Relaxed structures from a DFT study of these cases:
- the reaction GaBr2* + F* + HBr(g) → GaBr3* + HF(g) at a top Ga atom (originally bonded to 3 N and 3 F) on GaN(0001), with three F for every four top Ga atoms
- the reaction GaBr2* + F* + SiBr4(g) → GaBr3* + SiFBr3(g) at a top Ga atom (originally bonded to 3 N and 3 F) on GaN(0001), with three F for every four top Ga atoms
- a top Ga atom (originally bonded to 3 N and 3 F) carrying 2 Br (the surface has 2 F fewer) on GaN(0001), with three F for every four top Ga atoms
- a top Ga atom (originally bonded to 3 N and 3 F) carrying 3 Br (the surface has 3 F fewer) on GaN(0001), with three F for every four top Ga atoms

They can include metastable forms and reference structures, such as a clean host or a free molecule. Learned potentials proposed many of the starting structures, and made any amorphous part.

A slab (Br3F9Ga64H12N64), relaxed in r2SCAN+rVV10 with the first 76 atoms held:
152
Lattice="12.7081 0 0 -6.3541 11.0056 0 0 0 30" pbc="T T F"
H 1.577 0.924 6
H 4.777 0.924 6
H 7.931 0.924 6
H 11.131 0.924 6
H 0 3.655 6
H 6.354 3.655 6
H -1.6 6.427 6
H 1.6 6.427 6
H 4.754 6.427 6
H 7.954 6.427 6
H -3.177 9.158 6
H 3.177 9.158 6
N 1.592 0.915 7.02
N 4.763 0.915 7.02
N 7.946 0.915 7.02
N 11.117 0.915 7.02
N 0 3.672 7.02
N 3.177 3.668 6.953
N 6.354 3.672 7.02
N 9.531 3.668 6.953
N -1.585 6.418 7.02
N 1.586 6.418 7.02
N 4.769 6.418 7.02
N 7.94 6.418 7.02
N -3.177 9.175 7.02
N 0 9.171 6.953
N 3.177 9.175 7.02
N 6.354 9.171 6.953
Ga 0 1.834 7.64
Ga 6.354 1.834 7.64
Ga 3.177 1.913 7.603
Ga 9.531 1.913 7.603
Ga -1.657 4.546 7.603
Ga 1.657 4.546 7.603
Ga 4.697 4.546 7.603
Ga 8.011 4.546 7.603
Ga -3.177 7.337 7.64
Ga 3.177 7.337 7.64
Ga 0 7.416 7.603
Ga 6.354 7.416 7.603
Ga -4.834 10.049 7.603
Ga -1.52 10.049 7.603
Ga 1.52 10.049 7.603
Ga 4.834 10.049 7.603
N 0 1.834 9.559
N 3.177 1.834 9.559
N 6.354 1.834 9.559
N 9.531 1.834 9.559
N -1.589 4.586 9.559
N 1.589 4.586 9.559
N 4.766 4.586 9.559
N 7.943 4.586 9.559
N -3.177 7.337 9.559
N 0 7.337 9.559
N 3.177 7.337 9.559
N 6.354 7.337 9.559
N -4.766 10.088 9.559
N -1.589 10.088 9.559
N 1.589 10.088 9.559
N 4.766 10.088 9.559
Ga 1.589 0.917 10.197
Ga 4.766 0.917 10.197
Ga 7.943 0.917 10.197
Ga 11.12 0.917 10.197
Ga 0 3.668 10.197
Ga 3.177 3.668 10.197
Ga 6.354 3.668 10.197
Ga 9.531 3.668 10.197
Ga -1.589 6.42 10.197
Ga 1.588 6.42 10.197
Ga 4.765 6.42 10.197
Ga 7.943 6.42 10.197
Ga -3.177 9.171 10.197
Ga 0 9.171 10.197
Ga 3.177 9.171 10.197
Ga 6.354 9.171 10.197
N 7.942 0.914 12.127
N 11.121 0.914 12.126
N -0.001 3.667 12.133
N 6.356 3.666 12.134
N 9.532 3.678 12.138
N -1.599 6.417 12.136
N 1.594 6.425 12.126
N 4.76 6.424 12.126
N 7.952 6.416 12.136
N -3.178 9.167 12.134
N 0.004 9.173 12.127
N 3.177 9.169 12.133
N 6.349 9.172 12.128
N 1.603 0.927 12.175
N 4.752 0.928 12.175
N 3.177 3.65 12.177
Ga -0.012 1.835 12.784
Ga 6.366 1.834 12.786
Ga 9.532 1.841 12.763
Ga -1.585 4.584 12.799
Ga 1.583 4.597 12.778
Ga 4.772 4.595 12.778
Ga 7.941 4.584 12.8
Ga -3.177 7.34 12.805
Ga -0.006 7.335 12.763
Ga 3.177 7.34 12.776
Ga 6.359 7.333 12.764
Ga -4.772 10.077 12.779
Ga -1.584 10.077 12.777
Ga 1.591 10.087 12.77
Ga 4.763 10.087 12.77
Ga 3.177 1.835 12.893
N -0.044 1.836 14.711
N 6.399 1.833 14.715
N 9.534 1.839 14.681
N 1.567 4.627 14.708
N 4.789 4.622 14.708
N -0.006 7.336 14.682
N 6.357 7.331 14.682
N 3.177 7.354 14.72
N -1.569 10.049 14.705
N -4.79 10.05 14.709
N 1.603 10.08 14.717
N 4.749 10.08 14.716
N -1.577 4.581 14.751
N 7.935 4.58 14.752
N -3.178 7.348 14.756
N 3.176 1.834 15.058
Ga 1.463 0.846 15.437
Ga 4.887 0.843 15.435
Ga 7.971 0.892 15.363
Ga 11.098 0.891 15.366
Ga 0.012 3.664 15.357
Ga 6.345 3.663 15.357
Ga 9.534 3.666 15.358
Ga 3.176 3.811 15.433
Ga -1.586 6.422 15.36
Ga 4.754 6.45 15.368
Ga 7.94 6.42 15.361
Ga 1.597 6.456 15.364
Ga -3.179 9.184 15.357
Ga 0.032 9.166 15.365
Ga 3.176 9.172 15.39
Ga 6.318 9.16 15.362
F 6.083 0.137 16.734
F 0.253 0.154 16.732
F 3.186 5.203 16.73
F 0.581 3.342 17.016
F 5.81 3.358 17.028
F -3.178 9.823 17.02
F 9.547 3.5 17.109
F -1.443 6.5 17.112
F 7.8 6.509 17.112
Br 9.525 0.334 17.356
Br 1.297 8.085 17.356
Br 5.057 8.09 17.356

A slab (Br3F9Ga64H12N64), relaxed in r2SCAN+rVV10 with the first 76 atoms held:
152
Lattice="12.7081 0 0 -6.3541 11.0056 0 0 0 30" pbc="T T F"
H 1.577 0.924 6
H 4.777 0.924 6
H 7.931 0.924 6
H 11.131 0.924 6
H 0 3.655 6
H 6.354 3.655 6
H -1.6 6.427 6
H 1.6 6.427 6
H 4.754 6.427 6
H 7.954 6.427 6
H -3.177 9.158 6
H 3.177 9.158 6
N 1.592 0.915 7.02
N 4.763 0.915 7.02
N 7.946 0.915 7.02
N 11.117 0.915 7.02
N 0 3.672 7.02
N 3.177 3.668 6.953
N 6.354 3.672 7.02
N 9.531 3.668 6.953
N -1.585 6.418 7.02
N 1.586 6.418 7.02
N 4.769 6.418 7.02
N 7.94 6.418 7.02
N -3.177 9.175 7.02
N 0 9.171 6.953
N 3.177 9.175 7.02
N 6.354 9.171 6.953
Ga 0 1.834 7.64
Ga 6.354 1.834 7.64
Ga 3.177 1.913 7.603
Ga 9.531 1.913 7.603
Ga -1.657 4.546 7.603
Ga 1.657 4.546 7.603
Ga 4.697 4.546 7.603
Ga 8.011 4.546 7.603
Ga -3.177 7.337 7.64
Ga 3.177 7.337 7.64
Ga 0 7.416 7.603
Ga 6.354 7.416 7.603
Ga -4.834 10.049 7.603
Ga -1.52 10.049 7.603
Ga 1.52 10.049 7.603
Ga 4.834 10.049 7.603
N 0 1.834 9.559
N 3.177 1.834 9.559
N 6.354 1.834 9.559
N 9.531 1.834 9.559
N -1.589 4.586 9.559
N 1.589 4.586 9.559
N 4.766 4.586 9.559
N 7.943 4.586 9.559
N -3.177 7.337 9.559
N 0 7.337 9.559
N 3.177 7.337 9.559
N 6.354 7.337 9.559
N -4.766 10.088 9.559
N -1.589 10.088 9.559
N 1.589 10.088 9.559
N 4.766 10.088 9.559
Ga 1.589 0.917 10.197
Ga 4.766 0.917 10.197
Ga 7.943 0.917 10.197
Ga 11.12 0.917 10.197
Ga 0 3.668 10.197
Ga 3.177 3.668 10.197
Ga 6.354 3.668 10.197
Ga 9.531 3.668 10.197
Ga -1.589 6.42 10.197
Ga 1.588 6.42 10.197
Ga 4.765 6.42 10.197
Ga 7.943 6.42 10.197
Ga -3.177 9.171 10.197
Ga 0 9.171 10.197
Ga 3.177 9.171 10.197
Ga 6.354 9.171 10.197
N 7.941 0.914 12.127
N 11.121 0.913 12.125
N 0 3.667 12.133
N 6.356 3.666 12.135
N 9.532 3.678 12.138
N -1.599 6.417 12.136
N 1.594 6.426 12.126
N 4.76 6.423 12.126
N 7.953 6.416 12.136
N -3.178 9.167 12.134
N 0.004 9.173 12.127
N 3.177 9.169 12.133
N 6.349 9.172 12.129
N 1.603 0.927 12.175
N 4.752 0.928 12.176
N 3.177 3.65 12.178
Ga -0.012 1.835 12.783
Ga 6.366 1.835 12.787
Ga 9.532 1.841 12.762
Ga -1.585 4.584 12.799
Ga 1.583 4.597 12.778
Ga 4.772 4.595 12.78
Ga 7.942 4.584 12.8
Ga -3.177 7.34 12.806
Ga -0.006 7.335 12.762
Ga 3.178 7.34 12.776
Ga 6.359 7.333 12.763
Ga -4.773 10.078 12.78
Ga -1.584 10.078 12.777
Ga 1.59 10.087 12.77
Ga 4.763 10.087 12.77
Ga 3.177 1.835 12.895
N -0.045 1.836 14.709
N 6.399 1.834 14.717
N 9.534 1.839 14.68
N 1.567 4.628 14.707
N 4.789 4.621 14.71
N -0.006 7.337 14.681
N 6.358 7.33 14.682
N 3.178 7.354 14.721
N -1.57 10.049 14.706
N -4.791 10.051 14.711
N 1.602 10.081 14.717
N 4.749 10.08 14.717
N -1.575 4.581 14.75
N 7.938 4.58 14.751
N -3.177 7.348 14.756
N 3.176 1.834 15.058
Ga 1.462 0.848 15.438
Ga 4.886 0.843 15.436
Ga 7.971 0.894 15.363
Ga 11.097 0.891 15.366
Ga 0.013 3.664 15.357
Ga 6.348 3.665 15.359
Ga 9.535 3.666 15.357
Ga 3.174 3.812 15.434
Ga -1.585 6.421 15.36
Ga 7.941 6.42 15.361
Ga 1.596 6.457 15.363
Ga 4.755 6.45 15.368
Ga -3.18 9.184 15.357
Ga 0.031 9.166 15.363
Ga 3.175 9.172 15.39
Ga 6.318 9.159 15.362
F 6.074 0.143 16.739
F 0.254 0.16 16.735
F 3.185 5.198 16.734
F 0.593 3.335 17.011
F 5.833 3.37 17.036
F -3.18 9.816 17.022
F 9.56 3.498 17.107
F -1.435 6.49 17.111
F 7.8 6.502 17.112
Br 9.523 0.334 17.355
Br 1.298 8.085 17.355
Br 5.061 8.088 17.357

A slab (Br3F9Ga64H12N64), relaxed in r2SCAN+rVV10 with the first 76 atoms held:
152
Lattice="12.7081 0 0 -6.3541 11.0056 0 0 0 30" pbc="T T F"
H 1.577 0.924 6
H 4.777 0.924 6
H 7.931 0.924 6
H 11.131 0.924 6
H 0 3.655 6
H 6.354 3.655 6
H -1.6 6.427 6
H 1.6 6.427 6
H 4.754 6.427 6
H 7.954 6.427 6
H -3.177 9.158 6
H 3.177 9.158 6
N 1.592 0.915 7.02
N 4.763 0.915 7.02
N 7.946 0.915 7.02
N 11.117 0.915 7.02
N 0 3.672 7.02
N 3.177 3.668 6.953
N 6.354 3.672 7.02
N 9.531 3.668 6.953
N -1.585 6.418 7.02
N 1.586 6.418 7.02
N 4.769 6.418 7.02
N 7.94 6.418 7.02
N -3.177 9.175 7.02
N 0 9.171 6.953
N 3.177 9.175 7.02
N 6.354 9.171 6.953
Ga 0 1.834 7.64
Ga 6.354 1.834 7.64
Ga 3.177 1.913 7.603
Ga 9.531 1.913 7.603
Ga -1.657 4.546 7.603
Ga 1.657 4.546 7.603
Ga 4.697 4.546 7.603
Ga 8.011 4.546 7.603
Ga -3.177 7.337 7.64
Ga 3.177 7.337 7.64
Ga 0 7.416 7.603
Ga 6.354 7.416 7.603
Ga -4.834 10.049 7.603
Ga -1.52 10.049 7.603
Ga 1.52 10.049 7.603
Ga 4.834 10.049 7.603
N 0 1.834 9.559
N 3.177 1.834 9.559
N 6.354 1.834 9.559
N 9.531 1.834 9.559
N -1.589 4.586 9.559
N 1.589 4.586 9.559
N 4.766 4.586 9.559
N 7.943 4.586 9.559
N -3.177 7.337 9.559
N 0 7.337 9.559
N 3.177 7.337 9.559
N 6.354 7.337 9.559
N -4.766 10.088 9.559
N -1.589 10.088 9.559
N 1.589 10.088 9.559
N 4.766 10.088 9.559
Ga 1.589 0.917 10.197
Ga 4.766 0.917 10.197
Ga 7.943 0.917 10.197
Ga 11.12 0.917 10.197
Ga 0 3.668 10.197
Ga 3.177 3.668 10.197
Ga 6.354 3.668 10.197
Ga 9.531 3.668 10.197
Ga -1.589 6.42 10.197
Ga 1.588 6.42 10.197
Ga 4.765 6.42 10.197
Ga 7.943 6.42 10.197
Ga -3.177 9.171 10.197
Ga 0 9.171 10.197
Ga 3.177 9.171 10.197
Ga 6.354 9.171 10.197
N 7.942 0.91 12.126
N 11.119 0.903 12.11
N 0.013 3.675 12.109
N 9.541 3.664 12.135
N -1.603 6.438 12.121
N 1.589 6.427 12.134
N 4.762 6.415 12.136
N 7.953 6.403 12.147
N -3.203 9.172 12.143
N -0.005 9.18 12.121
N 3.174 9.165 12.138
N 6.35 9.172 12.149
N 1.612 0.924 12.161
N 4.758 0.93 12.166
N 3.175 3.661 12.188
N 6.367 3.669 12.152
Ga -0.008 1.836 12.734
Ga -1.567 4.598 12.735
Ga 6.369 1.831 12.789
Ga 9.541 1.819 12.756
Ga 1.574 4.599 12.803
Ga 4.774 4.586 12.809
Ga 7.965 4.57 12.816
Ga -3.184 7.344 12.807
Ga -0.01 7.348 12.757
Ga 3.178 7.333 12.779
Ga 6.36 7.326 12.774
Ga -4.784 10.1 12.825
Ga -1.6 10.078 12.762
Ga 1.581 10.083 12.765
Ga 4.757 10.092 12.787
Ga 3.182 1.837 12.892
N -0.057 1.846 14.608
N -1.536 4.625 14.648
N 6.404 1.822 14.726
N 9.542 1.798 14.68
N 3.174 7.339 14.732
N 6.366 7.308 14.7
N -0.023 7.373 14.676
N -1.607 10.045 14.683
N 1.581 10.072 14.71
N 4.727 10.094 14.738
N 8.023 4.535 14.809
N 1.524 4.642 14.751
N 4.798 4.592 14.754
N -3.185 7.353 14.76
N -4.821 10.112 14.799
N 3.206 1.831 14.983
Ga 9.688 3.61 15.253
Ga -1.582 6.429 15.318
Ga 4.872 0.836 15.382
Ga 7.974 0.882 15.368
Ga 11.152 0.929 15.449
Ga -0.025 3.598 15.379
Ga 6.381 3.649 15.376
Ga 4.75 6.427 15.388
Ga 7.958 6.402 15.379
Ga 1.561 6.477 15.362
Ga -3.208 9.194 15.368
Ga -0.002 9.196 15.371
Ga 3.161 9.171 15.355
Ga 6.292 9.152 15.358
Ga 1.431 0.989 15.469
Ga 3.121 3.78 15.472
F -1.676 2.955 16.609
F 5.966 0.068 16.732
F -0.042 0.321 16.696
F 1.255 2.789 16.677
F 3.217 5.131 16.786
F 6.179 3.415 17.118
F -1.363 6.154 17.054
F 7.843 6.413 17.135
F -3.136 9.553 17.1
Br 9.273 0.35 17.409
Br 1.26 8.032 17.364
Br 5.063 8.102 17.368
